[LC-ωPBE-D3(BJ)/SMD//B3LYP-D4] the aqueous cleavage of the Ge-H bond of Ge(SiH3)2F-H (a cluster model of SiGe) by HF2⁻, 3 further explicit waters, etchant at 1 mol/L, direct path with no adduct (remark: this method missed its lab check; ωB97M-V's barriers for Ge and SiGe are far above those from measured etch rates): Δ‡G at 25 °C (greatest increase from the reactants or any preceding local minimum) = 125.2 kJ mol⁻¹, common logarithm of the transition-state theory (TST) rate per bond per second in 1 molar etchant at 25 °C = -9.1
[r²SCAN-D4/SMD//B3LYP-D4] the aqueous cleavage of the Si-O bond of Si(CH2Cl)(OH)2-OSiH3 (a cluster model of a low-k film or a silane's monolayer) by water (helped by H3PO4), 3 further explicit waters, etchant at 1 mol/L, an alternative to the lowest path found, associative path (remark: this method missed its lab check): Δ‡G at 25 °C (greatest increase from the reactants or any preceding local minimum) = 86.2 kJ mol⁻¹
[ωB97M-V/C-PCM//B3LYP-D4] acid hydrolysis of the Si–N bond in the silicon nitride cluster model Si(OH)₃-NHSiH₃ by H₃O⁺ in aqueous solution, plus 3 explicit H2O, etchant conc. 1 M, proceeding associatively on a path other than the lowest found (remark: this method missed its lab check; ωB97M-V's Si-N barriers are far below those from measured etch rates): Δ‡G at 25 °C (greatest increase from the reactants or any preceding local minimum) = 43.7 kJ mol⁻¹
[ωB97M-V/C-PCM//B3LYP-D4] aqueous cleavage of the Si-O bond of Si((CH2)3NH2)(OH)2-OSiH3 (a cluster model of a low-k film or a silane's monolayer) by OH⁻, explicit solvation by 3 further H2O, 1 mol dm⁻³ etchant, by an associative mechanism (remark: this method missed its lab check): Δ‡G at 25 °C (greatest increase from the reactants or any preceding local minimum) = 56.6 kJ mol⁻¹, common logarithm of the transition-state theory (TST) rate per bond per second in 1 molar etchant at 25 °C = 2.9
[r²SCAN-D4/SMD//B3LYP-D4] HF-induced Si–C bond rupture in Si(OH)F₂-CH₂SiH₃ (a molecular model of SiC or SiCO) in aqueous media, explicit solvation by 3 further H2O, 1 mol dm⁻³ etchant, by an associative mechanism (remark: this method missed its lab check): Δ‡G at 25 °C (greatest increase from the reactants or any preceding local minimum) = 131.0 kJ mol⁻¹, common logarithm of the transition-state theory (TST) rate per bond per second in 1 molar etchant at 25 °C = -10.2
[r²SCAN-D4/SMD//B3LYP-D4] aqueous oxidation of the Si-H bond of Si(OSiH3)3-H (a cluster model of silicon's native oxide) by H2O2, stepwise oxidation mechanism, 3 additional explicit waters, etchant concentration 1 mol/L (remark: this method missed its lab check): Δ‡G at 25 °C (greatest increase from the reactants or any preceding local minimum) = 69.0 kJ mol⁻¹, common logarithm of the transition-state theory (TST) rate per bond per second in 1 molar etchant at 25 °C = 0.7
[LC-ωPBE-D3(BJ)/SMD//B3LYP-D4] splitting of the silicon model compound Si(SiH₃)₃-SiH₃ at the Si-Si bond by HF in water, plus 3 explicit H2O, etchant conc. 1 M, proceeding directly with no adduct on a path other than the lowest found (remark: this method missed its lab check): Δ‡G at 25 °C (greatest increase from the reactants or any preceding local minimum) = 163.0 kJ mol⁻¹
[DLPNO-CCSD(T)/CBS//B3LYP-D4 plus ωB97M-V/SMD solvation] aqueous cleavage of the Si-Si bond of Si(SiH3)(PH2)(OH)-SiH3 (a cluster model of silicon with phosphorus) by HF, explicit solvation by 3 further H2O, 1 mol dm⁻³ etchant, by an associative mechanism (remark: this method missed its lab check): Δ‡G at 25 °C (greatest increase from the reactants or any preceding local minimum) = 104.8 kJ mol⁻¹, common logarithm of the transition-state theory (TST) rate per bond per second in 1 molar etchant at 25 °C = -5.6
[PBE0-D3(BJ)/SMD//B3LYP-D4] aqueous reaction in which a water molecule, assisted by HF, cleaves the Si-Cl bond of SiCl(OH)₂-Cl, explicit solvation by 3 further H2O, 1 mol dm⁻³ etchant, by an associative mechanism (remark: this method missed its lab check): Δ‡G at 25 °C (greatest increase from the reactants or any preceding local minimum) = 50.5 kJ mol⁻¹, common logarithm of the transition-state theory (TST) rate per bond per second in 1 molar etchant at 25 °C = 3.9
[ωB97M-V/C-PCM//B3LYP-D4] rupture of the Si–O bond of Si(OH)₃-OSi(OH)₃ (a molecular model of SiO₂) on attack by acetic acid in water, explicit solvation by 3 further H2O, 1 mol dm⁻³ etchant, by an associative mechanism (remark: this method missed its lab check): Δ‡G at 25 °C (greatest increase from the reactants or any preceding local minimum) = 71.6 kJ mol⁻¹, common logarithm of the transition-state theory (TST) rate per bond per second in 1 molar etchant at 25 °C = 0.2
[r²SCAN-D4/SMD//B3LYP-D4] the aqueous cleavage of the Si-N bond of Si(NHSiH3)2(OH)-NHSiH3 (a cluster model of silicon nitride) by HF with acetic acid, 3 further explicit waters, etchant at 1 mol/L, its parts already together, associative path (remark: this method missed its lab check; ωB97M-V's Si-N barriers are far below those from measured etch rates): Δ‡G at 25 °C (greatest increase from the reactants or any preceding local minimum) = 32.9 kJ mol⁻¹, decadic logarithm of the Eyring–Polanyi rate per bond in s⁻¹ at 25 °C with the pre-formed etchant complex at 1 mol dm⁻³ = 7.0
[ωB97M-V/C-PCM//B3LYP-D4] the aqueous oxidation of the Si-Si bond of Si(SiH3)3-SiH3 (a cluster model of silicon) by HO2⁻, 3 further explicit waters, etchant at 1 mol/L, multistep oxidation (remark: this method missed its lab check): Δ‡G at 25 °C (greatest increase from the reactants or any preceding local minimum) = 31.7 kJ mol⁻¹, common logarithm of the transition-state theory (TST) rate per bond per second in 1 molar etchant at 25 °C = 7.2
[ωB97M-V/SMD//B3LYP-D4] the aqueous cleavage of the Si-N bond of Si(NH2)3-NHBH2 (a cluster model of SiBN) by HF2⁻, 3 further explicit waters, etchant at 1 mol/L, associative path (remark: this method missed its lab check; probably overstates the barrier, as another protonated group would leave first; a lower path may exist; ωB97M-V's Si-N barriers are far below those from measured etch rates): Δ‡G at 25 °C (greatest increase from the reactants or any preceding local minimum) = 88.8 kJ mol⁻¹, common logarithm of the transition-state theory (TST) rate per bond per second in 1 molar etchant at 25 °C = -2.8, base-10 logarithm of the second-order rate constant per bond in L/(mol·s) from the Eyring equation at 25 °C and infinite dilution = 0.8
[ωB97M-V/C-PCM//B3LYP-D4] H₃O⁺-assisted cleavage of the Si–O bond by HF in water for the Si(OSiH₃)₂(OCH₃)-OSiH₃ cluster model of SiO₂, associative route in 1 M pre-associated etchant with 3 extra explicit solvent waters, an alternative to the lowest-lying route located (remark: this method missed its lab check): Δ‡G at 25 °C (greatest increase from the reactants or any preceding local minimum) = 61.5 kJ mol⁻¹
[ωB97M-V/C-PCM//B3LYP-D4] aqueous-phase Si–N bond breaking by HF in silicon nitride modeled by the Si(NHSiH₃)(NH₂)₂-NHSiH₃ cluster, explicit solvation by 3 further H2O, 1 mol dm⁻³ etchant, by an associative mechanism (remark: this method missed its lab check; probably overstates the barrier, as another protonated group would leave first; ωB97M-V's Si-N barriers are far below those from measured etch rates): Δ‡G at 25 °C (greatest increase from the reactants or any preceding local minimum) = 72.3 kJ mol⁻¹, common logarithm of the transition-state theory (TST) rate per bond per second in 1 molar etchant at 25 °C = 0.1
[PBE0-D3(BJ)/SMD//B3LYP-D4] splitting of the Si(OH)₃-OB(OH)₂ cluster (borosilicate glass model) at its Si-O linkage by HF with H₃O⁺ participation in aqueous medium, associative route in 1 M pre-associated etchant with 3 extra explicit solvent waters, an alternative to the lowest-lying route located (remark: this method missed its lab check): Δ‡G at 25 °C (greatest increase from the reactants or any preceding local minimum) = 61.8 kJ mol⁻¹